monoclinic SiC (C2/m, No. 12), -2.4% uniaxial deformation along [100] by PBEsol → min. optical phonon freq. at Γ (imag. as negative) 210.7 cm-1
monoclinic Fe₂Sb₂O₇ (C2/m, No. 12) by CHGNet 0.3.0 (machine-learned potential) (remark: not the ground state; doubtful: it relaxed to a cell whose proportions differ from the given one's by over 8%) → volume per atom 15 Å^3/atom